Calculated properties

r²SCAN+U run on TlCoF₃ [Pm3̄m] finished: volume = 14.2 Å³ per atom